DFT (r2SCAN) gives LaPtAlGe (space group Cmcm) (+1% uniaxial strain along [010]) a distance from Ge to its farthest first-shell neighbor of 2.572 Å and an average strain perpendicular to the loading direction of -0.387 %. DFT (r2SCAN) predicts that ordered Ge0.125Si0.875 (space group No. 8) (+0.8% biaxial strain parallel to (010)) has a distance from Ge to its farthest first-shell neighbor of 2.415 Å and an out-of-plane strain ε_⊥ for the (010) orientation of -0.354 %. DFT (r2SCAN) predicts that Ti2NbSiGe5 (space group C2) (at 8 GPa) has a distance from Ge to its farthest first-shell neighbor of 2.848 Å and a change in cell volume of -5.011 %. DFT (r2SCAN) predicts that Ni2Ge3Si (space group Aem2) (at 1.5 GPa) has a distance from Ge to its farthest first-shell neighbor of 3.114 Å and a change in cell volume of -1.123 %. r2SCAN+D3(BJ) gives C4H6N2Te2Ge (space group No. 59) (at 3 gigapascals) a distance from Ge to its farthest first-shell neighbor of 1.917 Å and a change in cell volume of -19.62 %. DFT (r2SCAN) predicts that GeSi13 (space group No. 8) (uniaxial strain ∥ [010]: +1.6%) has a distance from Ge to its farthest first-shell neighbor of 2.400 Å and an average strain perpendicular to the loading direction of -0.320 %. DFT (r2SCAN) predicts that Ge3Si2C (space group Cm) (at 6 GPa) has a distance from Ge to its farthest first-shell neighbor of 2.399 Å and a change in cell volume of -5.038 %. DFT (PBEsol) gives Ce3Pt4Ge2Si2 (space group No. 71) (at 3 gigapascals) a distance from Ge to its farthest first-shell neighbor of 2.451 Å and a change in cell volume of -2.204 %. DFT (r2SCAN) predicts that Ba3Ge4 (space group Immm) (at 3 GPa) has a distance from Ge to its farthest first-shell neighbor of 2.531 Å and a change in cell volume of -6.597 %. HSE06+D3 predicts that GeH3Cl (space group No. 36) (at 1 gigapascals) has a distance from Ge to its farthest first-shell neighbor of 1.512 Å and a change in cell volume of -11.18 %. DFT (r2SCAN) gives HfZrTi2Nb4Ge4 (space group No. 38) (uniaxial strain ∥ [100]: +1%) a distance from Ge to its farthest first-shell neighbor of 2.804 Å and an average strain perpendicular to the loading direction of -0.167 %. DFT (r2SCAN) gives Ca2CuGe2 (space group No. 12) (uniaxial strain ∥ [100]: -0.5%) a distance from Ge to its farthest first-shell neighbor of 3.245 Å and an average strain perpendicular to the loading direction of 0.103 %. DFT (r2SCAN) gives post-perovskite MgGeO3 (+1% biaxial strain parallel to (100)) a distance from Ge to its farthest first-shell neighbor of 1.920 Å and an out-of-plane strain ε_⊥ for the (100) orientation of -0.210 %.